First-principles data

At the DFT (PBEsol) level, CoHf₂Ni (P2₁/m) shows a formation energy from the elements of -0.49 eV per atom. At the MACE-MPA-0 (machine-learned potential) level, CoFeGaGe (P4/nmm) (1 + 1 superlattice) shows a formation energy from the elements of -0.11 eV per atom. According to DFT (PBEsol), NbWFe2Co8 (P-4m2) (1 + 1 superlattice) has a formation energy from the elements of -0.03 eV per atom. At the r2SCAN meta-GGA level, AgBaS₂ (Cmcm) shows a formation energy from the elements of -1.23 eV per atom. At the r2SCAN meta-GGA level, Cr₂InY₂ (Cmmm) shows a formation energy from the elements of 0.21 eV per atom. At the PET-OMAD-S (machine-learned potential) level, Ag₂CdPdY₄ (P4/nmm) (2 + 2 superlattice) shows a formation energy from the elements of -0.48 eV per atom. At the HSE06 hybrid DFT level, PdCuTe4 (P2/m) shows a formation energy from the elements of -0.20 eV per atom. According to MACE-MPA-0 (machine-learned potential), Cu3Ag3In2 (R-3m) (1 + 1 superlattice) has a formation energy from the elements of 0.06 eV per atom. According to MACE-MPA-0 (machine-learned potential), TaNbRu2Co2Pt2 (Pmmm) (1 + 1 superlattice) has a formation energy from the elements of -0.39 eV per atom. At the MS-PBEl level, Hf₂RhRu (P4/mmm) (2 + 2 superlattice) (remark: doubtful: it includes the strain energy of another functional's geometry) shows a formation energy from the elements of -0.86 eV per atom. At the DFT-LDA level, Cu₅MoRhTa (Amm2) (1 + 1 superlattice) (remark: doubtful: it includes the strain energy of another functional's geometry) shows a formation energy from the elements of 0.14 eV per atom. In the lab, SrC2 (I4/mmm) shows a formation enthalpy of -0.26 eV/atom (298 K). At the rMS-RPBEl level, SrC₂ (strontium carbide) (C2/m) shows a formation energy from the elements of -0.11 eV per atom.